Calculated properties

* Al3Co4Y4Lu(010) surface (space group Pmc21, no. 26): DFT (r2SCAN) surface energy 1.15 J/m2
* Mg2CuLiNa2Te4 (space group C2/m, no. 12): r2SCAN+rVV10 bulk modulus 31 GPa
* Zr4N5H (space group Cm, no. 8): DFT (PBEsol) volume 11.7 Å³/atom
* mitrofanovite Pt3Te4(0001) surface: the study of adsorption in BEEF-vdW (on RPBE's structures) spread of the adsorption energy of OH over BEEF-vdW's ensemble 0.43 eV, spread of the adsorption energy of OOH over BEEF-vdW's ensemble 0.48 eV, spread of the adsorption energy of OH less that of OOH over BEEF-vdW's ensemble 0.19 eV